At the PBEsol+DMFT level, orthorhombic MnCo$_{3}$Pd in Imm2 shows a long-time d-shell moment in the paramagnet (maximum over sites) of 1.789 μ_B, a largest instantaneous d-shell magnetic moment of 2.665 μ_B and a mass enhancement factor of 2.417.